compound	space group	case	functional	remark	result
Sc<sub>2</sub>InAlN<sub>4</sub>	P4/mmm	neutral scandium vacancy (VSc), 32-site supercell	DFT (r2SCAN)	doubtful: the moment doesn't fit the electron count, so bands are partly filled on this k-mesh	net spin moment of the cell 1.825 μB; largest spin moment on one atom 0.568 μB
Sr<sub>2</sub>ScNbO<sub>6</sub>	P2<sub>1</sub>/c	-	HSE03	-	calculated band gap 4.4 eV
Pd<sub>4</sub>Au<sub>3</sub>(010) surface	Immm	film 9.9 angstroms in thickness	BEEF-vdW	-	density of states within about 0.2 eV of the Fermi level 1.167 states/eV per atom
La<sub>2</sub>OS<sub>2</sub>	Ibam	neutral lanthanum self-interstitial (La<sub>i</sub>), supercell size: 30 atoms, reference: pure elements	MACE-MPA-0 (machine-learned potential)	-	defect formation energy 3.1 eV
AuCu<sub>5</sub>Sn<sub>5</sub>Bi	P1	neutral gold self-interstitial (Au<sub>i</sub>), 24-site supercell	DFT (r2SCAN)	-	largest shift of a host atom 0.373 Å
Ni<sub>3</sub>Cu(110) surface	P4/mmm	film 3.5 angstroms in thickness	PBEsol+DMFT	-	calculated band gap 0.0 eV
Ba3MnSb2O6	P-3m1	(10-10) surface, 10.0 Å film	hybrid DFT (HSE06)	-	ionization potential 3.6 eV
Nb5Ir4Rh	P4/mmm	-	DFT-PBEsol	-	elastic constant C33 437.1 GPa; elastic constant C44 140.0 GPa; Poisson's ratio (Hill average) 0.324; longitudinal speed of sound in a polycrystal 5.400 km/s; transverse speed of sound in a polycrystal 2.755 km/s; elastic Debye temperature 368.5 K